{"formula": "Sr12Ca4BiAs3Te10", "sg": "Pm", "xc": "HSE", "calculated minimum direct band gap [eV]": 0.73, "calculated energy gap including spin-orbit interaction [eV]": 0.49}
{"formula": "Na3 O14 V5", "sg": "P31m", "xc": "r²SCAN", "mass per unit volume [g/cm^3]": 2.96, "E_hull (compound itself excluded from the hull) [meV/atom]": 51, "cohesive energy per atom [eV atom⁻¹]": 5.47}
{"formula": "Cd10 Cu4 Ga5 Li1 S20", "sg": "I-4", "xc": "r²SCAN", "formation enthalpy [eV atom⁻¹]": -0.80}
{"formula": "C2 Ga1 Hf4 (0 2 3)", "sg": "Cmcm", "xc": "r²SCAN", "surface energy [J m⁻²]": 2.15}
{"formula": "Re23 Sc9 Zr4", "sg": "P31m", "xc": "r²SCAN", "mass per unit volume [g/cm^3]": 13.37, "E_hull (compound itself excluded from the hull) [meV/atom]": 16, "cohesive energy per atom [eV atom⁻¹]": 6.82, "D(E_F) [per eV per atom]": 0.60}
{"formula": "Cd2 Cu1 In1 Se4", "sg": "I-42m", "xc": "r²SCAN+rVV10", "atomic volume [Å³ per atom]": 26.2}
{"formula": "Co4 Sb12 Sn1", "sg": "Im-3", "xc": "r²SCAN", "mass per unit volume [g/cm^3]": 7.90, "E_hull (compound itself excluded from the hull) [meV/atom]": 86, "cohesive energy per atom [eV atom⁻¹]": 3.15, "D(E_F) [per eV per atom]": 0.36}
{"formula": "4H hexagonal perovskite barium germanate", "case": "ion: Cu, by: interstitial, directions: 1", "xc": "r²SCAN (on a learned potential's structures, which DFT didn't relax again where its forces were small, with any size correction from that potential's own relaxations)", "diffusion barrier of interstitial copper along the most favourable path [eV]": 2.70}
{"formula": "Ge1 H8 O16 Si3 Sr4", "sg": "C2", "xc": "HSE06 with spin-orbit coupling where it matters, at 300 K", "electron density-of-states effective mass (HSE06) [m₀]": 0.48}
{"formula": "BiAsO3", "sg": "P21/c", "xc": "optB86b-vdW", "atomic volume [Å³ per atom]": 15.1}
{"formula": "Al3 Ga1 Sb4", "sg": "Pmn2_1", "xc": "r²SCAN+rVV10", "incompressibility [GPa]": 57}
{"formula": "N6 Sn4 Zr9 (0001)", "sg": "R-3m", "xc": "r²SCAN", "surface energy [J m⁻²]": 0.56}
{"formula": "Fe1 Ge1 Mo1", "sg": "F-43m", "xc": "HSE", "calculated minimum direct band gap [eV]": 1.31, "calculated energy gap including spin-orbit interaction [eV]": 0.53}
{"formula": "Ga3 In2 Na5 O10", "sg": "I-4", "xc": "r²SCAN+rVV10", "mass per unit volume [g/cm^3]": 4.39, "E_hull (compound itself excluded from the hull) [meV/atom]": 92, "cohesive energy per atom [eV atom⁻¹]": 4.37}
{"formula": "Mn2 O12 Sc2 Si1", "sg": "P-1", "xc": "HSE", "calculated bandgap [eV]": 0.97}
{"formula": "Ba1 O6 Rb2 Ti2", "sg": "I4/mmm", "xc": "r²SCAN", "net spin moment [μB/atom]": 0.00}
{"formula": "Sb2 Sc1 Zn1 Zr4", "sg": "I4/mcm", "xc": "r²SCAN+rVV10", "incompressibility [GPa]": 112}
{"formula": "Bi1 Li1 Na2 O4", "sg": "P4_2/mnm", "xc": "r²SCAN+rVV10", "incompressibility [GPa]": 79}
{"formula": "U2Ti", "sg": "P6/mmm", "xc": "r²SCAN", "shear modulus G [GPa]": 138, "Young's modulus E [GPa]": 311}
{"formula": "Hf2Ta4Rh5Ir2Sb7", "sg": "P1", "case": "(103) surface", "xc": "r²SCAN", "remark": "may be polar", "surface energy [J m⁻²]": 1.80}
{"formula": "Ga3 Mg2 Pt1", "sg": "P6_3/mmc", "case": "spin polarisation off", "xc": "r²SCAN", "mass per unit volume [g/cm^3]": 7.53, "cohesive energy per atom [eV atom⁻¹]": 3.41, "D(E_F) [per eV per atom]": 0.208}
{"formula": "Ca2 Ga1 Ge4 Ni1 Y4", "sg": "P2_1/m", "xc": "r²SCAN", "atomic volume [Å³ per atom]": 23.1}
{"formula": "Ge10 In6 Ni10 Pb1", "sg": "Amm2", "xc": "GGA-PBEsol", "atomic volume [Å³ per atom]": 17.0}
{"formula": "C6 Cl6 Hf1 Li1 Sc6 Ta2", "sg": "C2/m", "xc": "r²SCAN", "net spin moment [μB/atom]": 0.00}
{"formula": "Be2 Zn1", "sg": "Fd-3m", "xc": "r²SCAN", "mass per unit volume [g/cm^3]": 4.70, "cohesive energy per atom [eV atom⁻¹]": 2.98, "D(E_F) [per eV per atom]": 0.112}
{"formula": "O8 Sc1 Ti3", "sg": "P-1", "xc": "r²SCAN+U", "remark": "the magnetic order is undecided", "maximum on-site magnetic moment [μB]": 0.67, "saturation magnetic polarisation J_s [T]": 0.08, "energy gain of the FM state over the most stable alternative spin configuration [meV per magnetic atom]": 1}
{"formula": "Er2 Rh1 Si3", "sg": "Fmmm", "case": "neutral erbium vacancy, Er-rich regime", "xc": "r²SCAN+rVV10", "energy of formation [eV]": 4.67}
{"formula": "Co1 Ru3", "sg": "P6_3/mmc", "xc": "r²SCAN", "formation enthalpy [eV atom⁻¹]": 0.13}
{"formula": "Co7 Ga16 Sc1", "sg": "P1", "xc": "r²SCAN", "formation enthalpy [eV atom⁻¹]": -0.18}
{"formula": "O5 Si1 W1", "sg": "C2/c", "xc": "r²SCAN+rVV10", "net spin moment [μB/atom]": 0.00}
{"formula": "AcN", "sg": "Fm-3m", "xc": "r²SCAN+rVV10", "incompressibility [GPa]": 113}
{"formula": "N4 Ta3 Ti1 (11-20)", "sg": "P-6m2", "xc": "r²SCAN", "work function φ [eV]": 4.50}